Formula & Symmetry & System & Functional & Remark & Result \\
\hline
reaction CH3C(CH2)C(CH2)(CH3)O* → dmbd* + O* on Ru(0001) & - & dmbd: 2,3-dimethylbutadiene & harmonic transition-state theory on r2SCAN+rVV10//rev-vdW-DF2 & the same calculation in rev-vdW-DF2 missed its lab check on barriers & log10 k_fwd (s⁻¹) at 200 °C 8.8; log10 k_fwd (s⁻¹) at 300 °C 9.5; log10 k_fwd (s⁻¹) at 400 °C 10.1; log10 of the reverse rate coefficient in s⁻¹ per surface site at 300 °C, for unit coverages of the reacting species -3.9 \\
SiO2 etching in water (cluster SiF3-OSi(OH)3, Si-O bond broken by 2 HF) & - & 3 further explicit waters, etchant at 1 mol/L, its parts already together, associative path & ωB97M-V/SMD//B3LYP-D4 & this method missed its lab check & Gibbs free energy barrier at 25 °C (largest rise from the reactants or any preceding minimum) 39.1 kJ/mol; decadic logarithm of the Eyring–Polanyi rate per bond in s⁻¹ at 25 °C with the pre-formed etchant complex at 1 mol dm⁻³ 5.9 \\
Ru_Al at the asymmetric Σ75 (3 -4 0)/(2 -11 10) GB (θ = 52.2°) in CsCl-structured RuAl & - & lowest arrangement found, 3.0 antisite atoms per nm² & LAK + Landauer transport & the same calculation in r2SCAN missed its lab check on pure metals' clean boundaries; includes any change in the boundary's own structure; without spin, though a magnetic state lies lower & ΔγGB (specific resistance change from the clean GB) 0.275 fΩ m² \\
strontium ruthenium arsenide SrRu2As2 & I4/mmm, no. 139 & r2SCAN structure & HSE06 hybrid DFT & - & specific Sharvin conductance, (001) plane 0.290 ×10¹⁵ S/m²; specific Sharvin conductance, (100) plane 0.294 ×10¹⁵ S/m²; specific Sharvin conductance, (110) plane 0.290 ×10¹⁵ S/m²; specific Sharvin conductance, (101) plane 0.306 ×10¹⁵ S/m²; specific Sharvin conductance, (111) plane 0.296 ×10¹⁵ S/m² \\
(2×1)-O/W(110) with 1/2 ML of O at 3-fold sites & - & HfCl4 adsorbed, 1.13 nm² cell, gas at 10 Pa & transition-state theory on optB88-vdW//r2SCAN+rVV10 & not checked against measurements & log10 of the equilibrium site occupancy (fraction of sites) by the intact molecule at 250 °C, neglecting reactions 0.0 \\
amorphous SiBCN network in which 8% of the atoms are hydrogen (simulation cell Si28B24N54C8H10) & - & one CH4 molecule, at one cell's lowest site, centred 2.84 Å from the nearest atom of the undisturbed glass, closest contact H to H 2.43 Å & r2SCAN+rVV10 & not checked against measurements; the glass is a bond-switching model; for the intact gas, which may also react with the glass & incorporation energy relative to the isolated gas species (negative if bound) -0.40 eV; zero-point vibrational energy (ZPVE) correction to the solution energy 0.03 eV \\
initially bare anatase TiO2(101), after replacing 5.2 O per nm² by 2 F each & - & reaction O(surface) + 2 HF(g) → 2 F(surface) + H2O(g), 1.16 nm² cell & HSE06//r2SCAN+rVV10 & not checked against measurements & cumulative average reaction energy up to this coverage, starting from zero -1.30 eV; avg. reaction energy, initial coverage 3.4 nm⁻², final coverage as stated -1.26 eV \\
methyl-functionalized amorphous SiO2 (model of SiOCH) with 2.8 Si-CH3/nm² and 1.4 OH/nm² & - & tricarbonyl(trimethylenemethane)ruthenium adsorbed on a full inhibitor layer of octylphosphonic acid (bound by OctPO3H2 + OH* → PC8H18O3* + H2O; 0.7 per nm²), 1.45 nm² cell & r2SCAN+rVV10 & not checked against measurements; one patch of a glass that a learned potential made; the slab may have a lower form & energy of molecular adsorption, with negative values meaning bound -0.64 eV \\
Nb(N(CH3)2)5/NbSi2(10-12) (Si-terminated) & - & - & rev-vdW-DF2 & - & longest niobium-nitrogen bond length in the adsorbate 2.08 Å; longest carbon-nitrogen bond length in the adsorbate 1.46 Å \\
Cu & Fm-3m, no. 225 & Ru_Cu–F_Cu defect pair, 108-site supercell, 2.26 Å apart, on lattice sites 2.53 Å apart, sharing 2 host neighbours & r2SCAN meta-GGA & - & change in relaxation volume upon pair formation -0.4 Å^3; largest shift in position of any host atom 0.12 Å; Bader charge on Ru -0.08 e; shortest ruthenium-copper distance 2.54 Å; offset Δr(Ru) from the lattice site 0.10 Å; Bader charge on F -0.74 e \\
monoclinic HfO2, space group P21/c, with Si substituted on 9.38% of the cation sublattice & - & stress-free, one quasi-random Hf29Si3O64 cell & r2SCAN+rVV10 & not checked against measurements; the monoclinic phase is strongly distorted & Hill-averaged bulk modulus 186 GPa; arithmetic mean of the Voigt and Reuss shear moduli 85 GPa \\
isolated neutral Fe–I atom pair & - & lowest electronic state found, relative to the separate atoms & scalar-relativistic Hartree-Fock & not checked against measurements & V(r = 2.2 Å) -0.919 eV \\